## GeSi (C2/m, no. 12)
r2SCAN meta-GGA results
b-axis hole effective mass: 0.20 m_e
hole eff. mass (25° from [101]): 0.26 m_e
hole eff. mass (18° from [10−1]): 0.32 m_e

## Cs3PbZn2F9 (P-3m1, no. 164)
r2SCAN meta-GGA results
5p-projected electron count per Cs site in the occupied bands: 5.9
DOS-weighted average of E − E_VBM over occupied Cs 5p states: -5.96 eV
6s-projected electron count per Pb site in the occupied bands: 1.8
DOS-weighted average of E − E_VBM over occupied Pb 6s states: -5.03 eV
6p-projected electron count per Pb site in the occupied bands: 0.7
DOS-weighted average of E − E_VBM over occupied Pb 6p states: -4.19 eV